Computed values

Q: What does r2SCAN+rVV10 on rescaled r2SCAN geometries give for sulfur interstitial migration in pentatitanium trisilicide (Ti5Si3) [P6_3/mcm, no. 193] (remark: not checked against measurements; a lower path may have been missed)?
A: The diffusion barrier along [001] without ZPE correction is 3.44 eV and the Em along [001] (incl. r2SCAN ZPE) is 3.42 eV.

Task: estimate the HSE06 result for O_i point defect near the interface of a-HfO2 on a-InGaZnO4 (0.8 Å inside amorphous HfO2 from interface 2, 1×Hf + 1×In + 1×O bonding in charge state 0, 3×Hf + 1×In in charge state -2) (remark: one site in one model; a metastable level; not converged with the cell's size; this method missed its lab check).
Answer: -1/-2 trap level above the valence band edge of amorphous InGaZnO4 2.01 eV, separation between the amorphous InGaZnO4 conduction-band edge and the -1/-2 trap level, EC − Et 0.61 eV, -1/-2 trap level above the valence band edge of amorphous HfO2 1.50 eV and separation between the amorphous HfO2 conduction-band edge and the -1/-2 trap level, EC − Et 4.05 eV

Task: estimate the rev-vdW-DF2 result for the reaction cyclo[CH2CH2CHCHCH]* → CpH* + H* on Al/Cu-terminated η2-CuAl(001) (axes b < c < a).
Answer: TS C···H distance (bond cleavage) 1.88 Å, TS imaginary mode frequency with a frozen slab (absolute value) 381 cm^-1, q_ads(TS), net Bader charge -1.74 e and ZPVE correction to the forward barrier height -0.18 eV

Q: What does r2SCAN on HSE06 geometries give for boron on a lattice site complexed with tin on a lattice site in diamond (carbon) (charge 0, spin 1/2, about C3v symmetry, nucleus: C with 1 B at 1.54 Å, 3 C at 1.54 to 1.55 Å and 1 Sn at 2.56 Å, 1.54 Å from the atom with the most spin, mean of 3 alike) (remark: in a test radical the isotropic part was over 25% off the all-electron value)?
A: The isotropic ¹³C hyperfine coupling constant is -5.78 MHz and the dipolar part of the ¹³C hyperfine interaction, (A∥ − A_iso)/2 is 4.24 MHz.

Task: estimate the HSE06 on r2SCAN geometries result for a Ga atom (bonded to 4 O at 1.84 to 1.89 Å) in a-Ga2O3 (defect-free, melt-quenched sample 5) (remark: such values missed their lab check; a learned potential made the glass).
Answer: quadrupole interaction constant C_Q of the ⁷¹Ga nucleus -14.1 MHz

Task: estimate the harmonic transition-state theory on r2SCAN+rVV10//rev-vdW-DF2 result for the reaction Rh(acac)(cod)* → Rh(cyclo[CH2CH2CHCHCH2CHCHCH])(acac)* + H* on Rh(211) precovered with 11.2 H per nm² (1.78 nm² cell, acac: acetylacetonate, cod: 1,5-cyclooctadiene) (remark: the same calculation in rev-vdW-DF2 missed its lab check on clean surfaces' barriers; the slab's lower magnetic state isn't used; may be too fast, as any rise to the separated fragments isn't counted).
Answer: log10 kf(200 °C) in s⁻¹ 3.2, log10 kf(300 °C) in s⁻¹ 4.9 and log10 kf(400 °C) in s⁻¹ 6.2

Q: What does harmonic transition-state theory on r2SCAN+rVV10//rev-vdW-DF2 give for the reaction Zr(cyclo[C(CH2)CHCHCHCH])(MeCp)* → Zr(MeCp)* + cyclo[C(CH2)CHCHCHCH]* on Si-terminated ZrSi2(021) (axes c < a < b) (remark: the same calculation in rev-vdW-DF2 missed its lab check on barriers; a lower path, on which other bonds change too, may exist; only an estimate, as no saddle converged)?
A: The log10 kf(200 °C) in s⁻¹ is -4.5, the log10 kf(300 °C) in s⁻¹ is -1.2, the log10 kf(400 °C) in s⁻¹ is 1.1 and the log10 kb (s⁻¹ per site, unit coverages) at 300 °C is -6.2.

Q: What does RPBE//rev-vdW-DF2 give for Mo(acac)3 on the O-covered Mo(110) surface (O coverage 9.1 nm⁻²) (1.75 nm² cell, acac: acetylacetonate) (remark: the same calculation in rev-vdW-DF2 missed its lab check on clean surfaces)?
A: The chemisorption or physisorption energy (negative if bound) is 0.40 eV and the change in adsorbate binding energy from the clean surface (positive = weakened, negative = strengthened) is 2.39 eV.

Task: estimate the r2SCAN+rVV10 result for SiH3(NMe2) adsorbed on bare 4H-SiC(11-20) (coverage 0.93 per nm², reacted: split into SiC2H8N (on C and Si) and H (on Si), 1 Si-H bond opened) (remark: this method missed its lab check; other products may be lower).
Answer: energy change on reactive adsorption of the gas-phase molecule (negative if exothermic) -4.44 eV

Q: What does r2SCAN ΔSCF on r2SCAN+rVV10 geometries give for an N atom (in C8H19N2Si; bonded to C and Si, and to Si of the surface; N-C 1.49 Å, N-Si 1.75 Å, N-surface Si 1.71 Å) of reacted SiH2(NHtBu)2 (split into C8H19N2Si (on N and Si), H (on Si) and 2 × H (on N)) on pristine (0001) facet of β-phase Si3N4 (θ = 0.67 nm⁻²) (remark: its lab check passed, but had no case like this; the surface is metastable, as it has a lower form; other products may be lower)?
A: The N 1s BE (vs. E_vac of the adsorbate-free surface, one-point calibration to experiment) is 403.00 eV, the N 1s binding energy shift relative to the substrate peak is 0.36 eV, the initial-state part of BE(N 1s) − BE(substrate N 1s) is 0.20 eV and the core-hole screening contribution to the N 1s BE shift relative to the substrate signal is 0.16 eV.

Task: estimate the LC-ωPBE-D3(BJ)/SMD//B3LYP-D4 with no outer waters result for the aqueous conversion of [Fe(C2H5O7P2)(H2O)4]⁻ (octahedral, quintet, ligand bound by 2 phosphoryl O, protonated at alcohol O and phosphoryl O) to [Fe(C2H5O7P2)(H2O)3]⁻ (trigonal bipyramidal, quintet, ligand bound by 2 phosphoryl O, protonated at alcohol O and phosphoryl O) (balanced by liquid water; ligand, in any protonation state: 1-hydroxyethane-1,1-diphosphonate) (remark: not checked against measurements).
Answer: ΔG° at 25 °C 12.3 kJ mol⁻¹

Task: estimate the r2SCAN + T-matrix and Boltzmann transport result for an yttrium atom occupying a boron lattice site in c-boron monophosphide (q = +2, Y relaxed off-site, no electron–phonon scattering, defect density 1e20 cm⁻³) (remark: this method missed its lab check on dopants that give free carriers; rough, as its electronic state depends on the k-points; rough, as an atom is too loosely held to be harmonic; sensitive to a small gap between the defect's levels; its structure depends on the supercell's size).
Answer: phonon thermal conductivity at 300 K with the defect's mass mismatch but unchanged force constants 154 W m-1 K-1 and κL (300 K, defect IFC perturbation only) 111 W m-1 K-1